Computed values

r²SCAN run on Ti3Ni4 (R-3), Si substituting for Ti, 1 in 12 finished: lattice constant a = 11.07 Å, lattice constant c = 5.004 Å, mean distance from the doped site to its 10 nearest neighbours = 2.485 Å, change in volume per atom = -1.425 %
r²SCAN run on tantalum vanadium oxide TaVO₅ (Pnma, No. 62), Hf_Ta center, substituted fraction x = 1/4 finished: lattice constant a = 11.99 Å, lattice constant b = 5.584 Å, lattice constant c = 7.038 Å, mean distance from the doped site to its 6 nearest neighbours = 2.051 Å, change in volume per atom = 1.844 %
r²SCAN run on magnesium zirconium antimonide MgZrSb (I4/mmm, No. 139) finished: lattice constant a = 4.364 Å, lattice constant c = 14.81 Å, density = 5.588 g/cm³, mean distance to the nearest neighbour = 2.945 Å, shortest distance between two atoms = 2.891 Å
rVV10 run on SnGeSSe₃ (P1̄, No. 2), Te_Se center (site 1 of 3), substituted fraction x = 1/12 finished: lattice constant a = 3.743 Å, lattice constant b = 6.577 Å, lattice constant c = 12.82 Å, mean distance from the doped site to its 3 nearest neighbours = 2.892 Å, change in volume per atom = 3.166 %
r²SCAN run on AuIn intermetallic (Cmcm, No. 63) finished: lattice constant a = 3.710 Å, lattice constant b = 10.75 Å, lattice constant c = 4.231 Å, density = 12.27 g/cm³, mean distance to the nearest neighbour = 2.812 Å, shortest distance between two atoms = 2.812 Å
r²SCAN run on hexagonal perovskite Ba₅Ta₄O₁₅, Br_O center (site 3 of 3), substituted fraction x = 1/15 finished: lattice constant a = 6.023 Å, lattice constant c = 12.12 Å, mean distance from the doped site to its nearest neighbour = 2.564 Å, change in volume per atom = 7.429 %
r²SCAN run on InAl₃P₂Sb₂ (Cmm2, No. 35), S_Sb center, S doping level: 12.5% finished: lattice constant a = 8.195 Å, lattice constant b = 8.329 Å, lattice constant c = 5.941 Å, mean distance from the doped site to its 4 nearest neighbours = 2.504 Å, change in volume per atom = -2.241 %
r²SCAN run on rock-salt ZrC (Fm-3m), Pb substituting for Zr, 1 in 16 finished: lattice constant a = 4.730 Å, mean distance from the doped site to its 6 nearest neighbours = 2.453 Å, change in volume per atom = 1.187 %
r²SCAN run on Ga₄SnSb₂Te (I4̄2m, No. 121), Al_Ga center, substituted fraction x = 1/16 finished: lattice constant a = 6.172 Å, lattice constant c = 12.36 Å, mean distance from the doped site to its 4 nearest neighbours = 2.677 Å, change in volume per atom = 0.136 %
r²SCAN run on LiNbO3-type ZnGeO₃ (R3c, No. 161) finished: lattice constant a = 5.026 Å, lattice constant c = 13.07 Å
HSE06 run on thortveitite-type Sc₂Ge₂O₇, Pb_Sc center, substituted fraction x = 1/6 finished: lattice constant a = 6.659 Å, lattice constant b = 8.760 Å, lattice constant c = 4.913 Å, mean distance from the doped site to its 6 nearest neighbours = 2.385 Å, change in volume per atom = 2.099 %
r²SCAN run on chalcopyrite CdSnAs₂, Bi_Cd center, substituted fraction x = 1/8 finished: lattice constant a = 6.217 Å, lattice constant c = 12.09 Å, mean distance from the doped site to its 4 nearest neighbours = 2.862 Å, change in volume per atom = 2.653 %
r²SCAN run on RhPt₂Al₄ intermetallic (C2/m, No. 12) finished: lattice constant a = 7.305 Å, lattice constant b = 4.217 Å, lattice constant c = 7.273 Å, density = 9.453 g/cm³, mean distance to the nearest neighbour = 2.538 Å, mean distance from Rh to its 14 nearest neighbours = 2.768 Å
r²SCAN run on Sr₂PdSn₃ intermetallic (Fmmm, No. 69), Li_Pd center, substituted fraction x = 1/4 finished: lattice constant a = 9.439 Å, lattice constant b = 9.387 Å, lattice constant c = 16.36 Å, mean distance from the doped site to its 3 nearest neighbours = 2.653 Å, change in volume per atom = 0.468 %
HSE06 run on huanzalaite (MgWO₄), Rh_W center, substituted fraction x = 1/8 finished: lattice constant a = 4.680 Å, lattice constant b = 5.670 Å, lattice constant c = 4.931 Å, mean distance from the doped site to its 6 nearest neighbours = 1.919 Å, change in volume per atom = -0.227 %
r²SCAN+rVV10 run on GeO (Pca21) finished: lattice constant a = 5.054 Å, lattice constant b = 5.269 Å, lattice constant c = 4.739 Å, density = 4.665 g/cm³, mean distance to the nearest neighbour = 1.918 Å, mean spacing of the layers = 5.269 Å